DFT results

r2SCAN+rVV10 run on monoclinic Rb₃La₂NpTe₆ (space group C2/m) finished: effective mass of electrons = 0.62 m_0
r2SCAN+rVV10 run on C30H28CuN8O6S2 (space group P-1) finished: effective mass of electrons = 35.00 m_0
r²SCAN run on orthorhombic TlNpSbO₆ (space group Imma) finished: effective mass of electrons = 1.00 m_0
r2SCAN+rVV10 run on rhombohedral Ho₇FeI₁₂ (space group R3̄) finished: effective mass of electrons = 4.30 m_0